Simulation summary

Crystal & Space group & System & Functional & Atomic volume [Å3/atom] \\
\hline
orthorhombic Au$_2$CaMgZn & #22 & - & r²SCAN & 20.9 \\
CoNiB2 & Amm2 & - & HSE06 & 7.6 \\
trigonal Pb$_2$S$_5$SeZr & #156 & - & rVV10 & 25.0 \\
tetragonal AgAl$_2$CuO$_4$ & #82 & - & r2SCAN+D3(BJ)-ATM & 11.7 \\
tetragonal AgAu$_2$CuSc$_2$ & #139 & - & r2SCAN+SOC & 17.5 \\
rhombohedral GeLiP & #160 & - & PET-OMAD-S (machine-learned potential) & 18.0 \\
monoclinic Ag$_2$B$_2$S$_2$SeTe & #5 & biaxial ε$_∥$ = +2.4%, (001) plane & r²SCAN & 19.0 \\
hexagonal MoS$_4$W & #187 & biaxial ε$_∥$ = +1.5%, (0001) plane & rev-vdW-DF2 & 18.4 \\
hexagonal HfSe$_2$ & #186 & - & r2SCAN+rVV10 & 25.6 \\
monoclinic Ac$_2$LaNa$_3$Te$_6$ & #12 & - & PBEsol & 34.9 \\
tetragonal HfRuTi$_4$ & #123 & - & HSE06 & 17.1 \\
hexagonal GaNSc$_3$ & #194 & - & PBEsol & 16.7 \\
tetragonal C$_3$N$_3$NbTi$_5$ & #99 & - & r2SCAN+SOC & 10.0 \\
trigonal IKMgTe & #156 & - & r²SCAN & 38.2 \\
rhombohedral ScSr$_2$ & #166 & - & HISS & 43.3 \\
monoclinic As$_3$Nb$_3$PSb$_2$Ta$_3$ & #5 & - & r2SCAN+SOC & 18.5 \\
rhombohedral Al$_5$P$_3$Sb$_2$ & #160 & biaxial ε$_∥$ = -1.5%, (10-10) plane & PBEsol & 23.2 \\
orthorhombic B$_2$MoRe & #38 & - & SOGGA11 & 10.4 \\
monoclinic In$_8$P$_5$Sb$_3$ & #6 & - & PET-OMAD-S (machine-learned potential) & 28.5 \\
orthorhombic MoNiPtV & #47 & - & HSE06 & 13.3 \\
orthorhombic CdTi$_8$Zn & #65 & - & optPBE-vdW & 17.3 \\
Cs2Rb2OAt2 & I4/mmm & - & r²SCAN & 45.3 \\
tetragonal Ca$_3$Cu$_2$Mg & #123 & biaxial ε$_∥$ = -0.5%, (100) plane & r2SCAN+D3(BJ) & 24.2 \\
YScO3 & Imma & at 15 GPa & r²SCAN & 11.6 \\
monoclinic C$_3$SSe$_2$Y$_6$ & #12 & under an applied pressure of 4.5 GPa & MACE-MPA-0 (machine-learned potential) & 19.1 \\
rhombohedral Al$_4$As$_4$MgSe & #160 & - & PET-OMAD-S+D3(BJ) (machine-learned potential) & 22.8 \\
trigonal Ag$_2$As$_2$BaCa & #164 & biaxial ε$_∥$ = +2%, (11-20) plane & PBEsol & 24.6 \\
tetragonal Al$_4$Mo$_2$Sc & #139 & - & WC & 16.3 \\
tetragonal CdHg$_2$MgSe$_4$ & #121 & [100] axis strained uniaxially by +0.8% & PBE0 & 28.5 \\
monoclinic HgSSeZn & #8 & - & HSE06 & 24.4 \\
trigonal BiK$_3$O$_9$Ta$_2$ & #164 & biaxial ε$_∥$ = +2.25%, (0001) plane & HISS & 13.3 \\
monoclinic GaInSSe & #8 & biaxial ε$_∥$ = -2.25%, (001) plane & MACE-MPA-0+D3(BJ) (machine-learned potential) & 24.1 \\